Calculated properties

Nb₁₂AlSi₅C₆ (P6̄2m, No. 189) / vdW-DF-C09 (remark: doubtful: it includes the strain energy of another functional's geometry) / mixing enthalpy with respect to P63/mmc Nb₂AlC and P63/mmc Nb₂SiC 6.884 meV per atom
Zn₇S₄Te₃ (R3m, No. 160), neutral v_S center (site 2 of 4), 42-atom cell, chemical potentials of the pure elements / optPBE-vdW (remark: doubtful: it includes the strain energy of another functional's geometry) / E_form 3.59 eV
K2CuIrH6 (P-3m1) / HSEsol / calculated Eg 3.15 eV
HgZn2S3 (Pmm2), neutral Zn vacancy (site 2 of 3), 48-atom cell / r2SCAN+SOC / calculated largest Eg near the Fermi energy 1.399 eV / calculated energy separation between the highest filled and lowest empty states 0.000 eV
Cd₄ZnSe₂Te₃(112̄0) slab (R3m, No. 160), 8.8-Å-thick slab / HSE12 / calculated Eg 2.48 eV
InGa₂AsSb₂ (P3m1, No. 156) / DFT-r2SCAN / unit-cell edge length a 4.334 angstrom / lattice parameter c 10.67 angstrom
PdSnS₄ (P1̄, No. 2) / DFT (LDA) / B0 63 GPa
Ag₃Al₅ (Cm, No. 8) / PET-OMat-S (machine-learned potential) / shear modulus (VRH average) 35.98 GPa / Young's modulus (Voigt–Reuss–Hill average) 94.30 GPa / polycrystalline Poisson's ratio ν (Hill average) 0.311 / longitudinal wave speed cL in a polycrystal 4.816 km s⁻¹ / polycrystalline transverse sound velocity 2.524 km s⁻¹ / Debye temperature from elastic constants 327.8 K